β-phase Si3N4(0001) with mixed surface termination, 6.0 NH2 plus 6.0 NH per nm², etch step (*N)2(*NH)Si(NH2) + HF(g) + NH3(g) → (*N)2(*NH)SiF + NH3(g) + NH3(g) (HF replacing NH2, with NH3 as the proton's relay), 1.50 nm² cell by HSE06-D3(BJ)//r2SCAN+rVV10 (remark: not checked against measurements) => initial-state coadsorption energy E_coads for both molecules (negative values indicate binding) -1.17 eV, ΔE (separated reactants → separated products) -0.90 eV